Within PBEsol, Na incorporated on the Mn sublattice (next to 4 Co and 4 Mn) in Mn₂CoAl in F-43m (1 in 16) (remark: doubtful: the moment doesn't fit the electron count, so bands are partly filled on this k-mesh) is found to have a total magnetic moment per cell of 24.5 μB and a maximum atom-resolved spin moment of 2.440 μB. Within r2SCAN, a neutral O-site vacancy (6-fold site) in Ba₆HfO₈ in Fm-3m (30-atom cell) (remark: doubtful: the moment doesn't fit the electron count, so bands are partly filled on this k-mesh) is found to have a total magnetic moment per cell of 0.792 μB and a maximum atom-resolved spin moment of 0.032 μB. The neutral Ca self-interstitial in CaFeTeO₆ in P312 (27-atom cell) was studied in r2SCAN, where its total magnetic moment per cell equals 14 μB and its maximum atom-resolved spin moment equals 3.825 μB. Within r2SCAN, a neutral Ge-site vacancy in scheelite-type UGeO₄ (24-atom cell) is found to have a total magnetic moment per cell of 4 μB and a maximum atom-resolved spin moment of 1.100 μB. Within PBEsol, the neutral Kr interstitial in KNiRhCl₆ in P312 (27-atom cell) is found to have a total magnetic moment per cell of 5.999 μB and a maximum atom-resolved spin moment of 1.413 μB. Within r2SCAN+rVV10, the neutral Li interstitial in CoBiAsO₅ in P-1 (32-atom cell) is found to have a total magnetic moment per cell of 11 μB and a maximum atom-resolved spin moment of 2.616 μB. Within N12, Ge incorporated on the Ga sublattice in GaAl₂BN₄ in I-4 (1 in 5) (remark: doubtful: the moment doesn't fit the electron count, so bands are partly filled on this k-mesh) is found to have a total magnetic moment per cell of 0.594 μB and a maximum atom-resolved spin moment of 0.014 μB. Within r2SCAN+rVV10, Pd incorporated on the Cu sublattice in AgCu₂PS₄ in Pmn2₁ (1 in 8) is found to have a total magnetic moment per cell of 1 μB and a maximum atom-resolved spin moment of 0.434 μB.